First-principles data

At the r2SCAN meta-GGA level, Pt5AlGa (P4/mmm, No. 123) shows a density of states within about 0.2 eV of the Fermi level of 0.677 states/eV per atom.
At the vdW-DF3-opt2 level, NbW2Au3 (P4/mmm) (on the lattice of NbW2Ir3) shows a density of states within about 0.2 eV of the Fermi level of 0.938 states/eV per atom.
According to SCAN+rVV10, La2Rh4NiPdB2 (I4/mmm, No. 139) (uniaxial strain ∥ [001]: +3%) has a density of states within about 0.2 eV of the Fermi level of 0.220 states/eV per atom.
According to r2SCAN meta-GGA, ScPt2Ga (I-4m2, No. 119) has a density of states within about 0.2 eV of the Fermi level of 0.315 states/eV per atom, a mean Fermi velocity of 6.728 10⁵ m/s, a Drude plasma energy (mean over directions) of 5.002 eV, a Drude plasma energy (in the basal plane) of 5.357 eV, a Drude plasma energy (along c) of 4.203 eV and a resistivity times mean free path, ρλ (mean over directions) of 14.30 10⁻¹⁶ Ω m².
At the r2SCAN meta-GGA level, AgAl5 (P2/m, No. 10) shows a density of states within about 0.2 eV of the Fermi level of 0.338 states/eV per atom.
At the DFT (PBEsol) level, VNi5 (C2/m, No. 12) (uniaxial strain ∥ [001]: +0.5%) shows a density of states within about 0.2 eV of the Fermi level of 1.039 states/eV per atom, an energy relative to the unstrained cell of 0.225 meV/atom and a uniaxial stress, positive in tension of 1.321 GPa.
According to DFT-LDA, CaRuNiSi2 (I-4m2, No. 119) has a density of states within about 0.2 eV of the Fermi level of 0.370 states/eV per atom.
At the HSE06 hybrid DFT level, Ni2RhAl (P4/mmm, No. 123) (in the Pt2RhAl lattice) shows a density of states within about 0.2 eV of the Fermi level of 0.457 states/eV per atom, a spin polarisation near the Fermi level of -52.08 % and a largest spin moment on one atom of 0.879 μB.
At the HSE06 hybrid DFT level, BaAgAl2Si (Imm2, No. 44) (in the BaMgAl2Si lattice) shows a density of states within about 0.2 eV of the Fermi level of 0.252 states/eV per atom.
According to HSE12, WPt2 (Immm, No. 71) has a density of states within about 0.2 eV of the Fermi level of 0.388 states/eV per atom and a mean Fermi velocity of 7.467 10⁵ m/s.
At the rVV10 level, Hf2WS3Te3 (P3m1, No. 156) shows a density of states within about 0.2 eV of the Fermi level of 0.323 states/eV per atom, a shear modulus (Hill average) of 21.85 GPa, a Young's modulus (Hill average) of 54.26 GPa, an elastic constant C11 of 93.73 GPa, an elastic constant C12 of 20.81 GPa and an elastic constant C13 of 14.29 GPa.
At the r2SCAN+SOC level, In3Sc2Os (P4/mmm, No. 123) shows a density of states within about 0.2 eV of the Fermi level of 0.475 states/eV per atom.
According to DFT-LDA, CoPtSe4 (P2/m) (-3% uniaxial strain along [010]) has a density of states within about 0.2 eV of the Fermi level of 0.390 states/eV per atom.
At the r2SCAN meta-GGA level, Fe2IrZn (P4/mmm, No. 123) shows a density of states within about 0.2 eV of the Fermi level of 0.440 states/eV per atom, a mean Fermi velocity of 4.906 10⁵ m/s, a spin polarisation near the Fermi level of -31.47 % and a largest spin moment on one atom of 3.062 μB.
At the WC level, Hf3Ti2In (Cmmm, No. 65) (1.5 GPa) shows a density of states within about 0.2 eV of the Fermi level of 1.236 states/eV per atom.
At the r2SCAN meta-GGA level, CaAuGe (P63/mmc) shows a density of states within about 0.2 eV of the Fermi level of 0.674 states/eV per atom, a Drude plasma energy (mean over directions) of 5.123 eV, a Drude plasma energy (in the basal plane) of 5.031 eV, a Drude plasma energy (along c) of 5.303 eV, a resistivity times mean free path, ρλ (mean over directions) of 11.88 10⁻¹⁶ Ω m² and a resistivity times mean free path, ρλ (in the basal plane) of 14.01 10⁻¹⁶ Ω m².